According to HSE, LuY$_{3}$S$_{6}$ [P2$_{1}$/m] has a calculated band gap of 1.5 eV.
According to r²SCAN, RhV$_{4}$S$_{8}$ [P-1] has a net magnetic moment of 0.0 μB/atom.
At the r²SCAN level, Mg$_{5}$In$_{2}$Ga$_{4}$O$_{8}$(PO$_{4}$)$_{4}$ [C2/m] shows a bulk modulus of 125 GPa.
According to r²SCAN, TiTaReAu [P4/nmm] has a shear modulus of 102 GPa and a Young's modulus of 266 GPa.
According to r²SCAN+rVV10, Ga$_{5}$Al$_{3}$F$_{22}$ [P1] has a density of 4.05 g/cm³, an energy above competing phases of 35 meV/atom and a cohesive energy of 4.76 eV/atom.
At the r²SCAN level, Nb$_{2}$Mo$_{4}$PdHg$_{5}$C$_{4}$ [P-3m1] shows a volume of 15 Å³/atom.
According to HSE, TlSrBr$_{2}$Cl [Cmcm] has a calculated band gap of 4.6 eV.
According to r²SCAN, Ca$_{4}$Ga [Pbcm] (remark: the magnetic order is undecided) has a largest atomic moment of 0.08 μB, a magnetisation of 0.05 T, a size of the spin polarisation at Fermi level of 47 % and a lead of parallel spins over the best other order of 2 meV per magnetic atom.
According to HSE, Mg$_{6}$Ti$_{9}$N$_{16}$ [Cmcm] has a calculated band gap of 1.0 eV.
According to r²SCAN+rVV10, HgCd$_{3}$Te$_{2}$Se$_{2}$ [Pmn2$_{1}$] has a volume of 32 Å³/atom.
According to HSE, Bi$_{12}$Ta$_{3}$ReO$_{28}$ [P1] (remark: the magnetic order is undecided) has a net magnetic moment of 0.0 μB/atom.
According to r²SCAN, Fe$_{4}$CoAs$_{4}$ [Cm] has a volume of 15 Å³/atom.
At the r²SCAN level, Ce6MgN8 [Fm-3m] shows a volume of 16 Å³/atom.
At the r²SCAN+rVV10 level, Ca10Sb2Te7 [I-4m2] shows a density of 4.15 g/cm³ and a cohesive energy of 4.09 eV/atom.
According to r²SCAN+rVV10, Be2InPN4 [I-42m] has a shear modulus of 131 GPa and a Young's modulus of 324 GPa.
At the r²SCAN+rVV10 level, Tl13Sb5O2 [P2/c] shows a net magnetic moment of 0.0 μB/atom.
According to r²SCAN+U, Cs$_{3}$Mo$_{2}$O$_{8}$ [C2/m] has a calculated band gap of 1.6 eV.
At the r²SCAN level, ScRhGe [P-62m] shows a density of 7.41 g/cm³, an energy above competing phases of 91 meV/atom, a cohesive energy of 5.41 eV/atom and a states at Fermi level of 0.47 per eV per atom.
At the r²SCAN+rVV10 level, the (0001) surface of tetradymite-type Sb$_{2}$Te$_{2}$Se [R-3m] shows an ionization energy of 5.0 eV.
At the HSE level, Ag$_{2}$ZnGeSe$_{4}$ [I-42m] shows a calculated least direct gap of 0.83 eV, a calculated band gap with spin-orbit coupling of 0.74 eV, a density of 5.53 g/cm³ and an energy above competing phases of 31 meV/atom.
At the r²SCAN level, Pb4PtIr3O14 [Pmna] shows a density of 11.11 g/cm³, an energy above competing phases of -4 meV/atom, a cohesive energy of 4.61 eV/atom and a states at Fermi level of 0.30 per eV per atom.
At the r²SCAN level, Cu$_{2}$PdPt$_{2}$O$_{5}$ [Cccm] shows a volume of 12 Å³/atom.
According to r²SCAN+U, the (011) surface of copper(II) hydrogen sulfate [P2$_{1}$/c] has a surface energy of 0.1 J/m2.
According to r²SCAN, the (01-11) surface of V$_{2}$W [P-3m1] has a work function of 4.9 eV.